Simulation summary

revTPSS predicts that HfMnC (space group P-62m) (-2.4% biaxial strain in the (0001) plane, other dimensions held) has a density of states within about 0.2 eV of the Fermi energy of 0.528 states/eV per atom.
rev-vdW-DF2 gives a free-standing 2D crystal of PdNb<sub>2</sub>Te<sub>6</sub> a density of states within about 0.2 eV of the Fermi energy of 0.281 states/eV per atom.
GGA-PBEsol gives GdPd<sub>2</sub>Ga<sub>3</sub> (space group P6/mmm) a density of states within about 0.2 eV of the Fermi energy of 0.404 states/eV per atom, a near-E<sub>F</sub> spin polarization of -11.17 % and a maximum local spin moment of 6.990 Bohr magnetons.
optB88-vdW gives Ge<sub>3</sub>S<sub>5</sub>Te (space group P3m1) (lattice parameters set to Hf<sub>3</sub>S<sub>5</sub>Te values) a density of states within about 0.2 eV of the Fermi energy of 0.265 states/eV per atom.
HSE predicts that tetragonal dichromium boride (under biaxial strain of +2% in the (001) plane, other dimensions fixed) has a density of states within about 0.2 eV of the Fermi energy of 0.379 states/eV per atom, an E<sub>strained</sub> − E<sub>unstrained</sub> of 16.76 meV atom⁻¹ and a mean in-plane stress σ<sub>∥</sub> (positive = tensile) of 14.06 GPa.
r²SCAN+SOC predicts that TiRuIr<sub>2</sub> (space group P4/mmm) has a density of states within about 0.2 eV of the Fermi energy of 0.978 states/eV per atom.
r²SCAN predicts that CaPtSe<sub>3</sub> (space group P6<sub>3</sub>/mmc) has a density of states within about 0.2 eV of the Fermi energy of 0.096 states/eV per atom.
LDA gives YCoGe<sub>2</sub> (space group Cmcm) a density of states within about 0.2 eV of the Fermi energy of 0.490 states/eV per atom.
GGA-PBEsol gives Ag<sub>4</sub>Al<sub>3</sub> (space group I4mm) ((001) plane strained biaxially by +1.2%) (remark: doubtful) a density of states within about 0.2 eV of the Fermi energy of 0.394 states/eV per atom.
GGA-PBEsol gives CrRuIr<sub>2</sub> (space group P4/mmm) a density of states within about 0.2 eV of the Fermi energy of 0.860 states/eV per atom, an average electron speed at the Fermi level of 5.134 10⁵ m/s, a near-E<sub>F</sub> spin polarization of 26.95 %, a Voigt–Reuss–Hill shear modulus of 224.1 GPa, a VRH-averaged elastic modulus E of 550.8 GPa and an elastic stiffness constant C<sub>11</sub> of 545.7 GPa.
HSE predicts that UPtSn (space group P-62m) (+0.5% strain applied along the [1-100] axis) has a density of states within about 0.2 eV of the Fermi energy of 0.379 states/eV per atom, a near-E<sub>F</sub> spin polarization of 63.16 % and a maximum local spin moment of 2.627 Bohr magnetons.
GGA-PBEsol predicts that FeSb<sub>2</sub>O<sub>6</sub> (space group P-31m) has a density of states within about 0.2 eV of the Fermi energy of 0.487 states/eV per atom, a near-E<sub>F</sub> spin polarization of -96.18 %, a Voigt–Reuss–Hill shear modulus of 60.38 GPa, a VRH-averaged elastic modulus E of 159.2 GPa, an elastic stiffness constant C<sub>11</sub> of 291.6 GPa and an elastic stiffness constant C<sub>12</sub> of 151.7 GPa.